Simulation summary

Q: What does PBEsol give for Mg2NiCuGeP (space group Pmm2)?
A: The magnetic moment per atom is 0.0 μB/atom.

Q: What does r2SCAN+rVV10 give for a (103) slab of cadmium gallium tin phosphide CdGa2SnP4 (space group I-42m, no. 121)?
A: The VBM depth below vacuum is 5.3 eV.

Q: What does rev-vdW-DF2 give for WCaON2 (space group Pna21, no. 33)?
A: The D_calc is 7.35 g/cm^3.

Task: estimate the r2SCAN result for the Ti-Rh compound Ti4Rh3 (space group R-3, no. 148).
Answer: D_calc 8.01 g/cm^3, signed distance to the hull of all other phases (positive above) 37 meV/atom, atomization energy per atom 5.72 eV atom⁻¹ and electronic density of states at the Fermi level N(EF) 0.90 per eV per atom